Computed values

crystal	space group	case	experimental value	theory	remark	hole conductivity effective mass (directional harmonic mean) [m₀]
As4CdGe2Mg	I-4	superlattice with 1/1 periodicity	-	SCAN	-	0.116
NaCl-type SSr	-	-	-	r²SCAN+D3(BJ)	-	0.566
galena (PbS)	Fm-3m	-	hole mass 0.1 m_e (approximate)	LDA	doubtful: the gap is so narrow that the bands may be inverted	0.109
Se2Si	Ibam	-	-	PBE+D3(BJ)	-	1.181